Simulation summary

crystal & case & functional & remark & soft-mode share of the ionic permittivity along c \\
\hline
perovskite SrTiO3 with 1 La for Sr and 1 Al for Ti in 4 formula units & lowest arrangement found, (111) film clamped to the lattice of SrRuO3, space group P1, pseudocubic axes a ≤ b ≤ c & LDA & the same calculation in r2SCAN+rVV10 missed its lab check; functionals disagree on how polar it is; for one orientation of the dopants; the cell is polar, so this may be a frozen ferroelectric's response; r2SCAN+rVV10 missed a lab check of how strain shifts anatase's soft mode; omits the quantum motion that keeps real SrTiO3 non-polar & 0.12 \\
anatase TiO2 co-doped with 1 La on Ti and 1 F on O sites per 8 formula units & lowest in energy of the configurations sampled, Cm structure relaxed to zero stress, undistorted anatase axes a ≤ b & LDA & the same calculation in r2SCAN+rVV10 missed its lab check; functionals give different space groups; the cell is polar, so this may be a frozen ferroelectric's response & 0.16 \\